Simulation summary

crystal, symmetry, case, method, remark, result, experimental value
Rh2AgSn2, -, "thin (100)-oriented layer, around 11 Å in thickness, indices relative to the ordered structure's axes, outermost Rh exchanged for Co", GGA-PBEsol, -, ⟨d_NN⟩ 2.672 Å; thickness t measured between outermost atomic centres 9.774 Å; distance from a substituted site to the nearest host atom in the film 2.545 Å, -
bcc V, -, "(0001)-oriented surface, 10.6 Å thick film", MEAM (force field), -, surface energy per unit area 2.72 J/m^2, "V (bcc, Im-3m): mean surface energy 2.5 J/m²"
Ba2CdB2O6, -, "thin (100)-oriented layer, ca. 8 Å thick, outermost barium exchanged for calcium", EV93, -, conduction band minimum below the vacuum level 2.28 eV, -
MgScNi, "P-62m, #189", -, MACE-MPA-0 (machine-learned potential), -, elastic stiffness constant C44 49.55 GPa; ν_H 0.331; polycrystalline longitudinal sound velocity 5.363 km/s; S-wave velocity of the polycrystalline material 2.699 km/s; Debye temperature from elastic constants 344.7 K, -
MnBi2Te4, P-1, "Ti substituting for Bi (6-fold site), 1 in 8", LDA, "not the ground state; doubtful: the moment doesn't fit the electron count, so bands are partly filled on this k-mesh", total spin magnetic moment of the cell 20.67 μ_B; largest atomic spin magnetic moment 4.069 μ_B, -
NbTeS, "P2/m, #10", -, HSE06+D3(BJ), -, DOS near E_F (about ±0.4 eV) 0.385 states/eV per atom, -
Hg2Zn4S3Se3, "P3m1, #156", "point defect Bi_Hg (site 2 of 2), 1 of 8 replaced", BEEF-vdW, -, substitution energy 0.52 eV, -
Au2GeSb, "R-3m, #166", "(11-20)-oriented surface, 4.0 Å thick film", SevenNet-0 (machine-learned potential), -, surface energy per unit area 0.40 J/m^2, -